{"compound": "bare Ge(100) in the p(2×2) buckled-dimer reconstruction", "system": "C atom (bonded to H, N and 2 C; one of 2 alike) of intact adsorbed SiH3(NiPr2), at a coverage of 0.78/nm²", "method": "HSE06 ΔSCF on r²SCAN+rVV10 geometries", "remark": "its lab check passed, but had no case like this", "core-level C 1s binding energy (from the vacuum level of the adsorbate-free surface, calibrated to one measured line) [eV]": 291.02}
{"compound": "α-cristobalite SiO2(101) surface with 4.9 single silanol groups per nm²", "system": "C atom (in a molecule with no bond to the surface; bonded to H, 2 C and Ir; C-C 1.43 Å, C-Ir 2.27 Å; one of 4 alike) of intact adsorbed (1,5-cyclooctadiene)(ethylcyclopentadienyl)iridium, at a coverage of 0.61/nm²", "method": "HSE06 ΔSCF on r²SCAN+rVV10 geometries", "remark": "its lab check passed, but had no case like this", "core-level C 1s binding energy (from the vacuum level of the adsorbate-free surface, calibrated to one measured line) [eV]": 290.21}
{"compound": "clean bixbyite In2O3(111) surface", "system": "C atom (bonded to 3 H and Si; C-Si 1.88 Å) of intact adsorbed SiMe2(NMe2)2, at a coverage of 0.56/nm²", "method": "HSE06 ΔSCF on r²SCAN+rVV10 geometries", "remark": "its lab check passed, but had no case like this", "core-level C 1s binding energy (from the vacuum level of the adsorbate-free surface, calibrated to one measured line) [eV]": 290.20}
{"compound": "NH2- and NH-covered beta-phase Si3N4(0001) (6.0 and 6.0 per nm², respectively)", "system": "C atom (in C6H14O3V; bonded to 3 H and C; one of 4 alike) of the adsorbed product of the step N-H* + VO(OiPr)3 → N-VO(OiPr)2* + iPrOH, at a coverage of 0.67/nm²", "method": "PBEsol ΔSCF on r²SCAN+rVV10 geometries", "remark": "its lab check passed, but had no case like this; the product may have lower forms", "core-level C 1s binding energy (from the vacuum level of the adsorbate-free surface, calibrated to one measured line) [eV]": 289.23}
{"compound": "amorphous Al2O3 bearing 7.2 fluorine atoms per square nanometer", "system": "C atom (bonded to 2 H, C and Ga; one of 2 alike) of intact adsorbed GaEt3, at a coverage of 0.90/nm²", "method": "r²SCAN ΔSCF on r²SCAN+rVV10 geometries", "remark": "its lab check passed, but had no case like this; one small patch, and a learned potential made the glass; the surface is metastable, as it has a lower form; a bond of the surface opens", "core-level C 1s binding energy (from the vacuum level of the adsorbate-free surface, calibrated to one measured line) [eV]": 289.88}
{"compound": "pristine Pt(111)", "system": "C atom (bonded to 3 H and N; one of 4 alike) of intact adsorbed SiMe2(NMe2)2, at a coverage of 0.94/nm²", "method": "PBEsol ΔSCF on r²SCAN+rVV10 geometries", "remark": "its lab check passed, but had no case like this", "core-level C 1s binding energy (from the Fermi level, calibrated to one measured line) [eV]": 285.29}
{"compound": "monoclinic HfO2(-111) fluorinated to 18.3 F atoms/nm²", "system": "C atom (bonded to H, C and 2 Co) of intact adsorbed dicobalt hexacarbonyl tert-butylacetylene, at a coverage of 0.76/nm²", "method": "r²SCAN ΔSCF on r²SCAN+rVV10 geometries", "remark": "its lab check passed, but had no case like this; the surface is metastable, as it has a lower form; a bond of the surface opens; less sure, as electrons probably drifted into a level that the hole pulls down", "core-level C 1s binding energy (from the vacuum level of the adsorbate-free surface, calibrated to one measured line) [eV]": 290.30}
{"compound": "bare β-Ga2O3(010)", "system": "C atom (in C2H6Ga; bonded to 3 H and Ga; C-Ga 1.97 Å) of reacted GaMe3 (split into C2H6Ga (on O) and CH3 (on Ga)), coverage 0.73 per nm²", "method": "HSE06 ΔSCF on r²SCAN+rVV10 geometries", "remark": "its lab check passed, but had no case like this; the surface is metastable, as it has a lower form; other products may be lower", "core-level C 1s binding energy (from the vacuum level of the adsorbate-free surface, calibrated to one measured line) [eV]": 289.96}
{"compound": "O-precovered Ru(0001) (0.25 ML, hcp sites, 2×2)", "system": "C atom (bonded to 2 H and 2 F) of intact adsorbed CH2F2, at a coverage of 0.99/nm²", "method": "RPBE ΔSCF on r²SCAN+rVV10 geometries", "remark": "its lab check passed, but had no case like this", "core-level C 1s binding energy (from the Fermi level, calibrated to one measured line) [eV]": 289.07}
{"compound": "TiN(111) with a complete NH monolayer at the would-be N positions", "system": "C atom (in C5H5Mg; bonded to H, 2 C and Mg; one of 5 alike) of the adsorbed product of the step N-H* + MgCp2 → N-Mg(C5H5)* + CpH, at a coverage of 1.08/nm²", "method": "PBEsol ΔSCF on r²SCAN+rVV10 geometries", "remark": "its lab check passed, but had no case like this; an idealized termination; the product may have lower forms; the hole is probably overscreened in this small cell", "core-level C 1s binding energy (from the Fermi level, calibrated to one measured line) [eV]": 285.11}
{"compound": "clean bixbyite Y2O3(111) surface", "system": "C atom (in C2H5O; bonded to 3 H and C) of reacted EtOH (split into C2H5O (on Y) and H (on O)), at a coverage of 0.52/nm²", "method": "HSE06 ΔSCF on r²SCAN+rVV10 geometries", "remark": "its lab check passed, but had no case like this; other products may be lower", "core-level C 1s binding energy (from the vacuum level of the adsorbate-free surface, calibrated to one measured line) [eV]": 290.24}
{"compound": "monoclinic HfO2(001) film with Ti3AlC(001) top and bottom electrodes", "system": "C atom (bonded to 6 Ti at 2.02 to 2.15 Å; 3.0 Å from the defect's centre; 2.1 Å into the electrode from the electrode's other outer plane) at interstitial F (4.1 Å into the electrode from the electrode's outer plane) in a stack", "method": "r²SCAN ΔSCF", "remark": "atoms' shifts narrowly missed their lab check; one small model of the interface; the stack's own moments are left out", "core-level C 1s binding energy (from the Fermi level, calibrated to one measured line) [eV]": 282.04, "core-level C 1s binding-energy shift (relative to the mean line inside the electrode without the defect) [eV]": 0.06}
{"compound": "hydroxylated monoclinic ZrO2(-111), with 4.5 bridging OH per nm²", "system": "C atom (bonded to H, O and C, and to O of the surface) of intact adsorbed butanal, coverage 0.75 per nm²", "method": "HSE06 ΔSCF on r²SCAN+rVV10 geometries", "remark": "its lab check passed, but had no case like this; a bond of the surface opens", "core-level C 1s binding energy (from the vacuum level of the adsorbate-free surface, calibrated to one measured line) [eV]": 292.44}
{"compound": "silicon (100) surface in the 2×1 reconstruction with one fluorine atom bonded to each dimer atom", "system": "C atom (in C2H6N; bonded to 3 H and N; one of 2 alike) of reacted HfCp(NMe2)3 (split into C9H17FHfN2 (with F from the slab, with no bond to the surface) and C2H6N (on Si)), at a coverage of 0.85/nm²", "method": "PBEsol ΔSCF on r²SCAN+rVV10 geometries", "remark": "its lab check passed, but had no case like this; other products may be lower", "core-level C 1s binding energy (from the vacuum level of the adsorbate-free surface, calibrated to one measured line) [eV]": 291.06}
{"compound": "pristine W(110)", "system": "C atom (bonded to O and Ru, and to 3 W of the surface; one of 2 alike) of intact adsorbed tricarbonyl(1,3-cyclohexadiene)ruthenium, at a coverage of 0.88/nm²", "method": "PBEsol ΔSCF on r²SCAN+rVV10 geometries", "remark": "its lab check passed, but had no case like this; partly dissociated, with a bond stretched by over 18%", "core-level C 1s binding energy (from the Fermi level, calibrated to one measured line) [eV]": 284.92}
{"compound": "bare (100) face of MgO", "system": "C atom (bonded to H, 2 C and Co; one of 5 alike) of intact adsorbed CoCp(CO)2, at a coverage of 0.71/nm²", "method": "HSE06 ΔSCF on r²SCAN+rVV10 geometries", "remark": "its lab check passed, but had no case like this; less sure, as electrons probably drifted into a level that the hole pulls down", "core-level C 1s binding energy (from the vacuum level of the adsorbate-free surface, calibrated to one measured line) [eV]": 290.51}
{"compound": "Si0.5Ge0.5(100) surface with OH bound to the Si atom and H to the Ge atom of each dimer, on alternating sides of the row", "system": "C atom (in C2H5Zn; bonded to 3 H and C) of reacted ZnEt2 (split into C2H5Zn (on Ge and O) and C2H5 (on Si)), at a coverage of 0.82/nm²", "method": "PBEsol ΔSCF on r²SCAN+rVV10 geometries", "remark": "its lab check passed, but had no case like this; one random arrangement of the alloy; other products may be lower", "core-level C 1s binding energy (from the vacuum level of the adsorbate-free surface, calibrated to one measured line) [eV]": 289.59}
{"compound": "bare cubic TaN(100), distorted", "system": "C atom (bonded to 3 H and C) of intact adsorbed Pt(MeCp)Me3, coverage 0.65 per nm²", "method": "PBEsol ΔSCF on r²SCAN+rVV10 geometries", "remark": "its lab check passed, but had no case like this; the thin slab distorts; the surface is metastable, as it has a lower form; partly dissociated, with a bond stretched by over 18%; the slab is probably too thin, so it may be 0.4 eV off; the hole is probably overscreened in this small cell", "core-level C 1s binding energy (from the Fermi level, calibrated to one measured line) [eV]": 285.67}
{"compound": "pristine Rh(111)", "system": "C atom (in C2H5N; bonded to 2 H and N, and to Rh of the surface) of the adsorbed product of the step NMe2* → MeN=CH2* + H* (earlier: NMe2 is adsorbed alone), at a coverage of 1.01/nm²", "method": "PBEsol ΔSCF on r²SCAN+rVV10 geometries", "remark": "its lab check passed, but had no case like this; the product may have lower forms", "core-level C 1s binding energy (from the Fermi level, calibrated to one measured line) [eV]": 284.15}
{"compound": "bare Cu(111)", "system": "C atom (bonded to H, 2 C and Ir; one of 5 alike) of intact adsorbed (1,3-cyclohexadiene)(methylcyclopentadienyl)iridium, coverage 0.67 per nm²", "method": "PBEsol ΔSCF on r²SCAN+rVV10 geometries", "remark": "its lab check passed, but had no case like this; partly dissociated, with a bond stretched by over 18%", "core-level C 1s binding energy (from the Fermi level, calibrated to one measured line) [eV]": 284.24}
{"compound": "pristine Ir(111)", "system": "C atom (in C2H4; bonded to 2 H and C, and to Ir of the surface; one of 2 alike) of the adsorbed product of the step Et* → CH2=CH2* + H* (earlier: Et is adsorbed alone), at a coverage of 0.98/nm²", "method": "r²SCAN ΔSCF on r²SCAN+rVV10 geometries", "remark": "the product may have lower forms", "core-level C 1s binding energy (from the Fermi level, calibrated to one measured line) [eV]": 282.95}